Simulation summary

compound & case & functional & remark & switching barrier [meV per formula unit] & energy of the reversed state relative to the start, with the dopants left in place [meV per formula unit] & spontaneous polarization (half the charge switched along c) [μC/cm²] \\
\hline
wurtzite GaN doped with 4.17% Dy on the cation sites & stress-free, one quasi-random Ga46Dy2N48 cell, uniform polarization reversal through the layered hexagonal structure & r²SCAN+rVV10 & not checked against measurements & 456.7 & 0.0 & 131.3 \\